[EAM (force field)] PdAu4 [Immm]: GH = 31.78 GPa, polycrystalline Young's modulus (Hill) = 89.81 GPa, VRH Poisson's ratio = 0.413, polycrystalline longitudinal sound velocity = 3.452 km/s, transverse elastic wave velocity in the polycrystal = 1.330 km/s, θD^el = 176.3 K
[HSE06] PbCdSn2S4 [Imma], using the PbCdSn2Se4 cell parameters: theoretical direct band gap = 0.619 eV
[M05] high-temperature barium metasilicate, (100) in-plane biaxial strain of -3.6%: theoretical energy band gap = 7.91 eV
[PBEsol] RuCoCuAl [P4mm], [001]–[110] shear strain: +6.75%: net magnetization = 0.40 μ_B/atom
[PBEsol] ordered Rb0.5Na0.5TaO3 [Amm2], using the KNaTa2O6 cell parameters: min. optical phonon freq. at Γ (imag. as negative) = 46.93 cm-1, ε∞ (isotropic average) = 5.523, long-wavelength index of refraction (isotropic average) = 2.350
[r2SCAN] ordered TaW4.5Mo0.5 [P-3m1], (11-20) in-plane biaxial strain of -1.6%: lattice parameter along the a axis = 4.465 Å, unit-cell parameter c = 10.90 Å, ρ = 18.37 g/cm³, average nearest-neighbor distance = 2.703 Å, shortest center-to-vertex distance in the Mo coordination polyhedron = 2.689 Å, longest Mo–X distance (X = first-shell neighbor) = 2.763 Å
[SevenNet-l3i5 (machine-learned potential)] WCr2PtC [P4/mmm], +1% equibiaxial strain in (001), other strain components zero: strain energy = 4.283 meV per atom, average in-plane stress (tensile positive) = 5.371 GPa
[LDA] C6H14P4O4Te2 [P-1]: orientationally averaged effective hole mass (harmonic average) = 1.894 m_0
[r2SCAN] Be2Hf [P6/mmm], +2.25% uniaxial strain along [11-20], other dimensions held: average nearest-neighbor distance = 2.352 Å, shortest center-to-vertex distance in the Be coordination polyhedron = 2.180 Å, longest Be–X distance (X = first-shell neighbor) = 2.219 Å
[BEEF-vdW] ordered Zr1.5Ti0.5NbGe2 [Amm2], [001]–[010] shear strain: +2.25%: DOS near EF (about ±0.2 eV) = 0.488 states/eV per atom
[MS-PBEl] Nb2RuPd3Si4 [P-4m2], at 15 GPa: DOS near EF (about ±0.2 eV) = 0.467 states/eV per atom
[PET-OMat-S (machine-learned potential)] ordered Ti0.5Hf2.5Ta2 [P4/mmm]: V/N = 20.1 Å3/atom